- strained Ge0.875Sn0.125(001)-(2×1):H, lattice-matched in plane to Ge (−1.9%), with the reaction site excluded from the H coverage, reaction Cl* + H* → HCl(g) (recombinative desorption) at the two atoms of one dimer (Ge-Cl and Ge-H), 2.56 nm² cell: RPBE//r2SCAN+rVV10 (remark: not checked against measurements; one random arrangement of the alloy) reaction energy (to the separated products) 1.26 eV, reaction energy (to the adsorbed products, before desorption) 1.40 eV, desorption energy of the gaseous product -0.14 eV
- amorphous InGaZnO4, In atom (neighbours O at 2.05, 2.07, 2.14, 2.15 and 2.27 Å; nearest metal Ga at 3.04 Å; 5.32 Å from the defect) at an O vacancy (charge +1; the missing O was bonded to 2 In and 1 Ga; nearest metals In at 1.9 Å, In at 2.0 Å, Ga at 2.6 Å, Ga at 2.7 Å and In at 3.5 Å): LAK on r2SCAN geometries (remark: not checked against measurements; a learned potential made the glass; the isotropic part lacks core polarization) isotropic ¹¹⁵In hyperfine coupling 93.0 MHz, principal ¹¹⁵In hyperfine value (smallest in size) 89.0 MHz, principal ¹¹⁵In hyperfine value (middle in size) 89.0 MHz, principal ¹¹⁵In hyperfine value (largest in size) 101 MHz
- gas-phase ion-pair process e⁻ + Ir(O2CH)2 → Ir(O2CH)⁺ + O2CH⁻ + e⁻: ωB97M-V//ωB97X-D3(BJ) (remark: not checked against measurements) thermochemical threshold energy at 0 K 9.59 eV
- the aqueous cleavage of the Ge-O bond of GeF3-OGe(OH)3 (a cluster model of GeO2) by HCl, 3 further explicit waters, etchant at 1 mol/L, its parts already together, associative path: ωB97M-V/C-PCM//B3LYP-D4 (remark: this method missed its lab check) Gibbs energy of the fourth intermediate relative to the separated reactants (adduct, 25 °C) -22.0 kJ/mol, Gibbs energy of the fifth transition state relative to the separated reactants (Ge-O breaks, 25 °C) -11.6 kJ/mol, Gibbs energy of the product complex relative to the separated reactants (25 °C) -22.1 kJ/mol
- Si dangling bond back-bonded to one Ge, one O and one Si near the interface of HfO2/SiO2 on Si0.75Ge0.25(001) pseudomorphically strained to Si, 0.6 Å into the Si0.75Ge0.25 from interface 1, the upper (001) face of Si0.75Ge0.25 against SiO2, total charge 0, reaction: Si-F + H2O → Si-OH + HF: RPBE (remark: one path at one site in one model; more than one step, with one saddle converged; not checked against measurements) forward barrier 3.19 eV, reverse barrier 1.38 eV
- cubic BAs (F-43m), C on As's site, charge -1, no free-carrier scattering, 1e20 defects/cm³: HSE06 (partly with r2SCAN force constants) + T-matrix and Boltzmann transport (remark: the same calculation in r2SCAN missed its lab check on dopants that give free carriers; from a small supercell, whose images affect the defect strongly) mean phonon-defect scattering rate from the mass change alone (1.5 THz) 0.14 ns⁻¹, mean phonon-defect scattering rate from the mass change alone (2 THz) 0.43 ns⁻¹, mean phonon-defect scattering rate from the mass change alone (3 THz) 2.0 ns⁻¹, mean phonon-defect scattering rate from the mass change alone (4 THz) 6.6 ns⁻¹, mean phonon-defect scattering rate from the mass change alone (6 THz) 36 ns⁻¹, mean phonon-defect scattering rate from the mass change alone (8 THz) 66 ns⁻¹
- (10-10) surface of AlN with one NH2 group bonded to each outermost aluminum and one hydrogen atom to each outermost nitrogen, gain peak (mostly the N-H stretch of weakly hydrogen-bonded NH bonded to three Al) in the infrared difference spectrum (after less before, reacting groups only, field normal to the surface, 20 cm-1 line width) of the step N-H* + HfCl4 → N-HfCl3* + HCl, 0.9 nm² cell: r2SCAN+rVV10 (remark: noisy force constants; the product may have lower forms) harmonic wavenumber 3337 cm-1
- calcium-doped HfO2 in the polar Pca2_1 phase, Ca on 3.12% of cation sites with compensating V_O on 1.56% of O sites, (001) film at +3% biaxial strain, one quasi-random Hf31CaO63 cell, uniform polarization reversal with oxygen crossing the cation planes, through Pbcm: r2SCAN+rVV10 mean travel of the anions relative to the cations 0.757 Å, effective charge of an anion over its travel -2.10 e
- ordered In0.75Al0.25As (P-43m, #215), yttrium dopant on an aluminum site, an ordered alloy, with the pure elements as reservoirs: rev-vdW-DF2 with HSE06 band edges (remark: not checked against measurements) formation energy with Fermi level in mid gap -0.35 eV, most stable charge with Fermi level in mid gap 0.00 e
- amorphous indium gallium zinc oxide with an atomic ratio of In:Ga:Zn = 5:1:3, O atom (bonded to 3 In and 1 Zn at 2.00 to 2.31 Å), defect-free, quenched sample 2: r2SCAN with semicore states (remark: such values missed their lab check; a learned potential made the glass) quadrupole coupling C_Q of ¹⁷O -2.10 MHz
- anatase TiO2:Al (4 Al replacing Ti, 2 O vacancies, 12-formula-unit cell), one quasi-random cell, stress-free, space group P1: PBEsol (remark: not checked against measurements) lowest zone-center optical phonon (34-atom cell, no LO-TO splitting) 100 cm-1, highest zone-center optical phonon (34-atom cell, no LO-TO splitting) 988 cm-1
- 4-atom Cu nanocluster on the (100) face of Si0.5Ge0.5 (2×1 reconstruction, each dimer atom bearing one hydrogen atom), lowest form found, unreacted with the surface: HSE06+D3(BJ)//r2SCAN+rVV10 (remark: the same calculation in r2SCAN+rVV10 missed its lab check; rests on an intact structure that is metastable against reacting with the surface; the flat form isn't level) binding energy per atom against free atoms (positive if bound) 2.28 eV, energy to split into adsorbed clusters of 2 and 2 atoms 0.71 eV
- gas-phase dissociative ionization e⁻ + Ag(PMe3) → Ag⁺ + PMe3 + 2 e⁻: r2SCAN-D4//ωB97X-D3(BJ) (remark: not checked against measurements) thermochemical threshold energy at 0 K 8.46 eV
- amorphous In-Ga-Zn oxide (In:Ga:Zn = 1:3:6), O atom (bonded to 3 Zn; 3.04 Å from the defect) at interstitial H (charge -1; as a hydroxyl; nearest metals Ga at 2.3 Å, Zn at 2.4 Å, Zn at 2.7 Å, Zn at 2.8 Å and In at 3.0 Å): HSE06 on r2SCAN geometries (remark: such values missed their lab check; a learned potential made the glass; metals trap two of the electrons, and in HSE06 such forms are almost never as stable as charge +1) quadrupole coupling C_Q of ¹⁷O 5.06 MHz
- 2H-MoS2 (P63/mmc, #194), tin dopant on a molybdenum site: DD-RSH-CAM zero phonon line (hole capture at charge -2) 0.95 eV, relaxation energy (hole capture at charge -2) 0.05 eV, emission peak if radiative (hole capture at charge -2) 0.90 eV, emission width at 300 K (hole capture at charge -2) 0.12 eV
- monoclinic ZrO2, bismuth dopant on a zirconium site, charge +1, atom: Bi with 7 O at 2.08 to 2.33 Å, part of the defect: r2SCAN ΔSCF (remark: such values missed their lab check, which had only other elements; the frozen core may make Bi's shifts too large) core-level Bi 4f binding-energy shift (relative to Bi on Zr's site at charge -1) 1.35 eV, initial-state part of the Bi 4f shift (relative to Bi on Zr's site at charge -1) 1.62 eV, final-state (screening) part of the Bi 4f shift (relative to Bi on Zr's site at charge -1) -0.27 eV
- adlayer of dmap on Al-terminated θ-CuAl2(001), 1.46 nm² cell, dmap: 1-dimethylamino-2-propoxide: rev-vdW-DF2 (remark: not checked against measurements) mean formation energy per adsorbate (0.7 per nm², against CH4(g), H2O(g), NH3(g) and H2(g)) 2.07 eV, mean formation energy per adsorbate (1.4 per nm², against CH4(g), H2O(g), NH3(g) and H2(g)) 2.19 eV, mean formation energy per adsorbate (2.1 per nm², against CH4(g), H2O(g), NH3(g) and H2(g)) 2.41 eV, mean formation energy per adsorbate (2.7 per nm², against CH4(g), H2O(g), NH3(g) and H2(g)) 2.57 eV, mean formation energy per adsorbate (3.4 per nm², against CH4(g), H2O(g), NH3(g) and H2(g)) 2.86 eV, mean formation energy per adsorbate (4.1 per nm², against CH4(g), H2O(g), NH3(g) and H2(g)) 3.03 eV
- defective monoclinic Hf0.5Zr0.5O2 (P21/c) containing non-charge-compensated O vacancies, 1.56% of O sites, clamped to the polar phase's (111) plane at -2% biaxial strain, in its own lowest orientation, one quasi-random Hf16Zr16O63 cell: r2SCAN+rVV10 (remark: the monoclinic phase is strongly distorted) effective coordination number of Hf 6.4, mean bond length of Hf 2.113 Å, effective coordination number of Zr 6.1, mean bond length of Zr 2.120 Å, effective coordination number of O 3.3, mean bond length of O 2.120 Å
- stack of orthorhombic Hf0.5Zr0.5O2(100) on amorphous Al2O3, interface 2: HISS (remark: one small model of the interface; the same calculation in HSE06 missed its lab check) valence band offset (VBM of orthorhombic Hf0.5Zr0.5O2 less that of amorphous Al2O3) -0.47 eV, conduction band offset (CBM of amorphous Al2O3 less that of orthorhombic Hf0.5Zr0.5O2) 0.54 eV
- added Mg atom in a-Zr2Al2O7, charge +2, mean over cells' lowest sites: r2SCAN (remark: this method missed its lab check; a learned potential made the glass) distance from Mg to its nearest atom 1.98 Å
- BHF(ads) → BF(ads) + H(ads) on the Ir(211) surface: rev-vdW-DF2 (remark: the saddle is mainly another motion than the bond's breaking) B-H distance in the transition state (breaking bond) 1.23 Å, magnitude of the transition state's imaginary frequency (rigid slab) 216 cm-1, net Bader charge on the adsorbate in the transition state 0.08 e, zero-point correction to the forward barrier -0.02 eV
- CH3CO(ads) → CH3C(ads) + O(ads) on the Mo(110) surface: optB88-vdW//rev-vdW-DF2 (remark: the same calculation in rev-vdW-DF2 missed its lab check) activation barrier from the adsorbed reactant 0.21 eV
- fifth transition state in the aqueous oxidation of the Ge-Te bond of GeH2(OH)-TeGeH3 (a cluster model of GeTe) by H2O2, 3 further explicit waters, etchant at 1 mol/L, multistep oxidation; at this point: Ge-O forms, Ge-Te breaks and Te-O breaks: B3LYP-D4/C-PCM Ge-Te distance (bond to the leaving group) 2.646 Å, magnitude of the imaginary frequency 55 cm-1, Ge-O distance (forming bond) 2.153 Å, angle between the forming bond and the bond to the leaving group 61 degrees
- amorphous In-Ga oxide (In:Ga = 3:1), O atom (bonded to 3 In; to 4 In without the defect; 3.12 Å from the defect) at interstitial H (charge -1; as H on metal; nearest metals In at 1.7 Å, Ga at 2.3 Å, In at 3.0 Å, Ga at 3.2 Å and Ga at 3.2 Å): HSE06 on r2SCAN geometries (remark: such values missed their lab check; a learned potential made the glass; the structure isn't a minimum in HSE06; usually not the lowest form at this charge; includes a lasting rearrangement of the glass) quadrupole coupling C_Q of ¹⁷O 3.23 MHz
- monoclinic HfO2 (P21/c), Mg on Hf's site, net spin 1 μB at charge -1 and 0 μB at charge -2: HSE06 (remark: one charge is never the lowest (negative U); the host also self-traps holes; from an extrapolated curve; such barriers missed their lab check, and real ones can be far lower) classical capture barrier from the configuration-coordinate curves (hole capture at charge -2) 0.00 eV, Marcus capture barrier (hole capture at charge -2) 0.01 eV
- FeB-type TiSi: PBEsol + Boltzmann transport (remark: the same calculation in r2SCAN missed its lab check) electron mean free path at 295 K, as ρλ over the phonon-limited resistivity (along a) 15.8 nm, electron mean free path at 295 K, as ρλ over the phonon-limited resistivity (along b) 14.7 nm, electron mean free path at 295 K, as ρλ over the phonon-limited resistivity (along c) 16.0 nm, current-weighted electron mean free path at 295 K (along a) 16.7 nm, current-weighted electron mean free path at 295 K (along b) 15.7 nm, current-weighted electron mean free path at 295 K (along c) 17.1 nm
- (101) face of alpha-cristobalite SiO2 carrying 4.9 hydroxyls per square nanometre as single silanols, Al atom (in AlCl3; bonded to 3 Cl, and to O of the surface; one of 2 alike) of reacted Al2Cl6 (split into 2 × AlCl3 (on O)), coverage 0.61 per nm²: HSE06 ΔSCF on r2SCAN+rVV10 geometries (remark: its lab check passed, but had no case like this; its calibration, in a metal, may not carry over; other products may be lower) core-level Al 2p3/2 binding energy (from the vacuum level of the adsorbate-free surface, calibrated to one measured line) 80.74 eV
- 4H-SiC (P63mc, #186), manganese dopant on a silicon site, 4H polytype, quasi-cubic (k) Si site, charge +1, 2 unpaired electrons: HSE06 (remark: from a small supercell, whose images affect the defect strongly) distance from Mn to C (the 4 nearest C) 1.91 Å, stretching force constant between Mn and C (the 4 nearest C) 9.2 eV/Å²
- antifluorite Rh2As: r2SCAN + Boltzmann transport with electron-phonon scattering (remark: this method missed its lab check on Hall coefficients for a constant mean free path) ordinary weak-field Hall coefficient at 295 K (negative if electron-like) 2.76 ×10⁻¹⁰ m³/C, phonon-limited Hall mobility at 295 K 62 cm²/(V s)
- 3C-SiC (space group F-43m) with 0.926% of the C atoms replaced by Ge (4.5×10²⁰ cm⁻³), periodic array of neutral dopants, at the undoped r2SCAN lattice, no spin-orbit coupling: TASK on r2SCAN geometries (remark: not checked against measurements; the valence band edge is ill-defined) theoretical mean energy of the impurity band in the gap (above the valence band edge) 0.24 eV, theoretical bottom of the impurity band in the gap (above the valence band edge) 0.16 eV, theoretical top of the impurity band in the gap (above the valence band edge) 0.33 eV, filling of the impurity band in the gap 100 %, share on Ge of the impurity band in the gap 23 %, share on Ge's neighbors of the impurity band in the gap 15 %
- GaN, fluorine interstitial defect, net spin 1 μB at charge 0 and 0 μB at charge -1: HSE06 + one-dimensional multiphonon theory (remark: one charge is never the lowest (negative U); from an extrapolated curve; other routes probably dominate; such values missed their lab check badly, and real capture can be far faster) direct multiphonon capture cross-section at 300 K (hole capture at charge -1) 5.9e-19 cm², direct multiphonon capture cross-section at 150 K (hole capture at charge -1) 4e-20 cm², direct multiphonon capture cross-section at 450 K (hole capture at charge -1) 1.8e-18 cm², direct multiphonon capture coefficient at 300 K (hole capture at charge -1) 5.9e-12 cm³/s, activation energy of the capture cross-section near 300 K (hole capture at charge -1) 0.08 eV
- amorphous In-Ga-Zn oxide (In:Ga:Zn = 1:3:2), O atom (neighbours Ga at 1.85 Å (which has 4 O), Ga at 1.88 Å (4 O), In at 2.12 Å (5 O); 3.12 Å from the defect) at an O vacancy (charge +2; the missing O was bonded to 1 In and 2 Ga; nearest metals Ga at 2.2 Å, In at 2.6 Å, Ga at 3.0 Å, Zn at 3.4 Å and In at 3.5 Å): r2SCAN (remark: not checked against measurements; a learned potential made the glass; includes a lasting rearrangement of the glass; without the cell's charged background, about 0.2 eV higher per unit of positive charge; with the core hole its sign may differ) initial-state O 1s binding-energy shift (relative to its element's mean in the defect-free film) 0.29 eV, initial-state O 1s binding-energy shift (relative to the same atom without the defect) 0.55 eV